Compound  Space group  Method  Remark  Alloy formation enthalpy from the C2/m parent compounds YS2 and ScS2 [meV/atom]
triclinic ScYS4  P-1, No. 2  WC  doubtful: it includes the strain energy of another functional's geometry  13.34
triclinic ScY3S8  P1, No. 1  WC  doubtful: it includes the strain energy of another functional's geometry  10.38